Formula	Space group	Case	Functional	Remark	Result	lab value
iron nickel silicide Fe3Ni24Si5	Pm-3m, No. 221	-	r²SCAN	-	largest local moment 3.23 Bohr magnetons; saturation magnetization 0.64 T; absolute value of the spin polarization at EF 57 %; E(lowest non-FM order) − E(FM) 173 meV per magnetic atom	-
barium magnesium iridium oxide Ba2MgIrO6	R-3m, No. 166	-	HSE	-	magnetic moment 0.0 μ_B/atom	-
cobalt iron telluride CoFeTe2	Pc, No. 7	-	r²SCAN	-	formation energy per atom -0.1 eV per atom	-
(111)-oriented N1 O2 surface	P-1, No. 2	-	r2SCAN+rVV10	-	surface energy σ 0.2 J/m2	-
molybdenum sulfide MoS2	P6_3/mmc, No. 194	-	r2SCAN+D4	-	formation energy per atom -1.0 eV per atom	formation enthalpy = -276.1 kJ/mol (single crystal, 298 K)
Ge1 P2	Pbam, No. 55	-	r²SCAN	-	formation energy per atom 0.0 eV per atom	-
SnMo2O7	C2/c	-	r2SCAN+rVV10	the magnetic order is undecided	magnetic moment 0.0 μ_B/atom	-
B1 N5 Zr3	P-6, No. 174	-	r²SCAN	-	magnetic moment 0.0 μ_B/atom	-
vanadium manganese carbide V2Mn2C	P4/nmm, No. 129	double counting: fixed, bands: pbesol, kelvin: 600	PBEsol+DMFT at 600 K with a fixed double counting, paramagnetic	-	energy gap from paramagnetic DMFT 0.0 eV; mass enhancement m*/m from DFT+DMFT 1.93; electronic specific heat coefficient γ per formula unit from dynamical mean-field theory 18.7 mJ/(mol K²); largest screened local moment along one axis from paramagnetic DMFT 1.28 Bohr magnetons; maximum instantaneous local moment along a single axis (DMFT) 2.44 Bohr magnetons	-
Ti4Co2Pd3Sn4	P42/nmc	(100) surface	r²SCAN	-	E_vac − EF 4.3 eV	-
C1 Fe2 Ge1 Sc1	Cmcm, No. 63	-	r²SCAN	-	magnetic moment 0.0 μ_B/atom	-
Zn2TeSe	P-4m2	-	HSE	-	calculated direct gap Eg^dir 1.98 eV	ZnSe0.5Te0.5 (alloy, F-43m): band gap = 2.3 eV
intermetallic YCoCdZn3	R3m, No. 160	-	r²SCAN	-	cell volume per atom 16 Å3/atom	-
Th3Mo2Os5	P4/mmm	-	r²SCAN	-	density 15.98 g cm⁻³; energy relative to the most stable decomposition products 358 meV per atom; cohesive energy 6.83 eV per atom; density of states at the Fermi level 0.79 per eV per atom	-
As4 Ba2 Co1 Fe1 Zn2	P-4m2, No. 115	-	r²SCAN	-	cell volume per atom 22 Å3/atom	-
copper manganese indium oxide CuMnInO4	P2/m, No. 10	-	r2SCAN+U	-	K0 159 GPa	-
manganese oxide MnO2	Pbcn, No. 60	-	r2SCAN+U+rVV10	-	density 5.32 g cm⁻³	MnO2 (phase not stated): density = 5.03 g/cm³ (synthetic)
calcite-type VBO3	R-3c	-	classical Monte Carlo in a field (on HSE06's couplings and r2SCAN+U's moments)	-	volumetric ΔS_max magnitude (0–5 T) 94 mJ/(cm³ K); peak magnitude of ΔSM for μ₀ΔH = 5 T 23.3 J/(kg K)	-
nickel platinum fluoride NiPtF6	Fm-3m, No. 225	(111) facet	r²SCAN	perhaps lowered by a distortion	surface energy σ 0.5 J/m2	-
intermetallic Y2ScNi2Bi5	Pm, No. 6	-	r2SCAN+rVV10	-	magnetic moment 0.0 μ_B/atom	-
calcium zinc cobalt oxide Ca3ZnCoO6	C2/c, No. 15	-	PBEsol+DMFT at 600 K	-	share of the density of states projected onto magnetic ions at the poorer edge of that gap 68 %	-
Li1 Mn1 Pb4 S11 Ta5	R3m, No. 160	-	r2SCAN+rVV10	-	density 7.99 g cm⁻³; energy relative to the most stable decomposition products 22 meV per atom; cohesive energy 5.32 eV per atom; density of states at the Fermi level 0.23 per eV per atom	-
K9SrMo5ReO24	P1	-	HSE	-	formation energy per atom -2.1 eV per atom	-
intermetallic La3Ag3Al2	P2_1/m, No. 11	-	r²SCAN	-	cell volume per atom 25 Å3/atom	-